Within DFT (r2SCAN), the (21-31) surface of Ba3TiSnS7 [P63] (remark: perhaps lowered by a distortion) is found to have a surface energy of 0.53 J/m². CsRbW$_3$Tc$_3$Sb$_3$Se$_3$ [P2$_1$/m] was studied in r2SCAN+rVV10, where its bulk modulus equals 34 GPa. Within DFT (r2SCAN), YB3O6 [P21/c] is found to have a volume of 9.6 Å³ per atom. Ti$_2$Al$_2$C [P$\bar{3}$m1] was studied in r2SCAN+rVV10, where its magnetic moment equals 0.00 μB per atom. MgGa$_4$SnTe$_4$I$_4$ [P3m1] was studied in DFT (r2SCAN), where its formation energy equals -0.61 eV per atom. YCo [Pnma] was studied in DFT (r2SCAN), where its bulk modulus equals 67 GPa. Within DFT (r2SCAN), a neutral N vacancy in B5C3N4 [R-3m] (N-rich) is found to have a formation energy of 6.41 eV. Within hybrid DFT (HSE06), lithium niobite [P6$_3$/mmc] is found to have a calculated least direct gap of 2.41 eV. Ca$_4$BiI$_5$ [C2/m] was studied in r2SCAN+rVV10, where its shear modulus equals 13 GPa and its Young's modulus equals 32 GPa. PbInCl3 [Pnma] was studied in r2SCAN+rVV10, where its bulk modulus equals 21 GPa. Ti$_3$Al$_2$C$_2$ [R$\bar{3}$m] was studied in DFT (r2SCAN), where its calculated band gap equals 0.00 eV. Within r2SCAN+rVV10, KSiIO6 [P312] is found to have a density of 3.91 g/cm³ and a cohesive energy of 4.25 eV/atom. Ti7N8 [R-3m] was studied in DFT (r2SCAN), where its density equals 5.22 g/cm³, its cohesive energy equals 6.46 eV/atom and its states at Fermi level equals 0.295 per eV per atom. Within r2SCAN+rVV10, Cd$_{14}$TiTe$_{16}$ [P$\bar{4}$2m] is found to have a calculated band gap of 0.84 eV. a (001)-oriented Y$_2$Au surface [Pnma] was studied in DFT (r2SCAN), where its surface energy equals 1.18 J/m². Within DFT (r2SCAN), the V$_{\mathrm{N}}^{0}$ defect in MgAl$_2$ZrN$_4$ [P$\bar{3}$m1] is found to have a change of the net moment by a vacancy of 0.00 μB.